{"formula": "Hf₂GeSiO₈", "sg": "I-4, #82", "case": "neutral O self-interstitial (Oᵢ), 24-atom supercell", "xc": "DFT (PBEsol)", "calculated widest gap near the Fermi level [eV]": 4.462, "calculated gap between filled and empty levels [eV]": 4.462}